According to r2SCAN+rVV10, a slab model of the orthorhombic Pca21 Hf0.5Zr0.5O2 (011) surface (free-standing, 8 cation layers) (polar c axis, layer-by-layer Hf/Zr ordering, 5 adsorbed H2O per face per 37 Å² surface unit cell) (remark: this method missed its lab check; includes the effect of the field from its faces' net charge; rough, as the bare film leaves this phase) has an integral adsorption energy per H2O, starting from the uncovered film (negative for exothermic uptake) of -1.083 eV. At the PBEsol on r2SCAN+rVV10 geometries level, a free-standing (001) film of 6 cation layers cut from polar orthorhombic (Pca21) HfO2 (polar axis c, with 1 × (OH⁻ added on the positive face and H⁺ added on the negative face) per 26 Å² cell) (remark: not checked against measurements; rough, as the bare film leaves this phase) shows an adsorption energy ΔE_ads of H2O on the bare slab, normalized per pair of surface charges added (negative if stabilizing) of -0.763 eV.